r2SCAN+rVV10 run on LiF(100) [Fm-3m] on a ZnS(10-10) [P63mc] [4H polytype] substrate finished: work of separation W_sep = 0.333 J/m², d_min (film–substrate) = 2.08 Å, dipole potential step across the interface = -1.29 eV
r2SCAN+rVV10 run on CaS(100) [Fm-3m] on a ScAlN2(110) [Pmc21] [wurtzite (10-10)] substrate finished: work of separation W_sep = 0.918 J/m², d_min (film–substrate) = 2.43 Å, dipole potential step across the interface = 0.186 eV
r2SCAN+rVV10 run on P63/mmc InSe(0001) on Pmn21 Ag3PSe4(010) finished: work of separation W_sep = 0.251 J/m², d_min (film–substrate) = 3.51 Å, dipole potential step across the interface = -0.0950 eV
r2SCAN+rVV10 run on PtCoO2(01-12) [R-3m] on a Ti2AlC(0001) [P63/mmc] substrate, fit 2 finished: work of separation W_sep = 5.13 J/m², d_min (film–substrate) = 1.90 Å, Φ(PtCoO2) − Φ(Ti2AlC) = 0.194 eV
r2SCAN+rVV10 run on SnO2(110) [P42/mnm] on an AlP(110) [F-43m] substrate finished: work of separation W_sep = 1.75 J/m², d_min (film–substrate) = 1.69 Å, dipole potential step across the interface = 1.01 eV
r2SCAN+rVV10 run on Zr2InN(0001) [P63/mmc] on a ZnGa2O4(111) [Fd-3m] substrate (remark: this method failed a lab check: work of separation) finished: work of separation W_sep = 3.28 J/m²
r2SCAN+rVV10 run on C-terminated ζ-Fe2N-structured W2C(110)/RuAl(110) interface finished: work of separation W_sep = 3.80 J/m², min(W_sep, 2γ_metal) = 3.80 J/m², equilibrium contact angle = 66.1 degrees, interfacial spacing d = 1.79 Å
r2SCAN+rVV10 run on MgI2(0001) [P-3m1] on a GeAsSe(001) [Pnna] substrate finished: work of separation W_sep = 0.196 J/m², d_min (film–substrate) = 3.76 Å, dipole potential step across the interface = -0.0959 eV
r2SCAN+rVV10 run on HgI2(001) [P42/nmc] on a CsPbF3(100) [Pm-3m] substrate finished: work of separation W_sep = 0.157 J/m², d_min (film–substrate) = 3.33 Å, dipole potential step across the interface = 0.348 eV
r2SCAN+rVV10 run on Fd-3m Si(100) on I41/amd TiO2(112) finished: work of separation W_sep = 1.35 J/m², d_min (film–substrate) = 1.67 Å, dipole potential step across the interface = -0.956 eV
r2SCAN+rVV10 run on KMgF3(100) [Pm-3m] on a K2MgH4(001) [I4/mmm] substrate, fit 2 finished: work of separation W_sep = 0.317 J/m², d_min (film–substrate) = 2.04 Å, dipole potential step across the interface = 0.587 eV
r2SCAN+rVV10 run on MoSi2(001) [I4/mmm] on an AlN(10-10) [P63mc] substrate (remark: this method failed a lab check: work of separation) finished: work of separation W_sep = 2.60 J/m²